LiNbO3-type LiTaO3, (11-20)-plane biaxial strain: +1.2% by GGA-PBEsol => energy relative to the unstrained cell 2.552 meV/atom, mean in-plane stress, positive in tension 3.425 GPa
Ga3 In3 O12 W1 in R3, #146, (0001)-plane biaxial strain: +2% by GGA-PBE => energy relative to the unstrained cell 3.544 meV/atom, mean in-plane stress, positive in tension 2.376 GPa
As2 Ga1 In3 Sb2 in Cm, #8, (010)-plane biaxial strain: -1.2% by LDA => energy relative to the unstrained cell 2.700 meV/atom, mean in-plane stress, positive in tension -1.250 GPa
Cd1 Se3 Te4 Zn6 in R3m, #160, (0001)-plane biaxial strain: +1% by GGA-PBEsol => energy relative to the unstrained cell 1.456 meV/atom, mean in-plane stress, positive in tension 0.981 GPa
Hf3 S5 Te5 Zr2 in P3m1, #156, (0001)-plane biaxial strain: +1.5% by r2SCAN+D3(BJ) => energy relative to the unstrained cell 3.594 meV/atom, mean in-plane stress, positive in tension 1.561 GPa
Ga1 In3 Se2 Te2 in C2, #5, (010)-plane biaxial strain: +2.25% by GGA-PBEsol => energy relative to the unstrained cell 4.930 meV/atom, mean in-plane stress, positive in tension 1.246 GPa
ordered W0.75Mo0.25O3 in Pmm2, #25, uniaxial strain ε = -1.2% along [010] by GGA-PBE => energy relative to the unstrained cell 1.421 meV/atom, uniaxial stress, positive in tension -2.543 GPa
ordered W0.5Mo0.5Se2 in P-6m2, #187, (0001)-plane biaxial strain: +3% by vdW-DF-cx => energy relative to the unstrained cell 23.65 meV/atom, mean in-plane stress, positive in tension 5.801 GPa
Pd in Fm-3m, -1% biaxial strain in the (110) plane by PET-OMAD-S (machine-learned potential) => energy relative to the unstrained cell 2.127 meV/atom, mean in-plane stress, positive in tension -2.338 GPa
Cr3 N5 Ta1 V1 in Cm, #8, uniaxial strain ε = +1.2% along [010] by MACE-MPA-0 (machine-learned potential) => energy relative to the unstrained cell 1.314 meV/atom, uniaxial stress, positive in tension 3.923 GPa
Ge1 O4 Zr1 in R-3m, #166, +3.6% shear, axes [1-100] and [0001] by rigid-ion Morse (force field) => energy relative to the unstrained cell 1.390 meV/atom, shear stress 0.468 GPa
Na2 O2 Pt1 in Immm, #71, (001)-plane biaxial strain: +2.4% by GGA-PBE => energy relative to the unstrained cell 7.815 meV/atom, mean in-plane stress, positive in tension 3.823 GPa